Calculated properties

ordered W₀.₅Mo₀.₅Rh in P4/mmm
functional: LDA
average volume per atom: 14.1 Å³ per atom

InAl3SbAs3 in P3m1
functional: HLE17
average electron effective mass: 0.09 m₀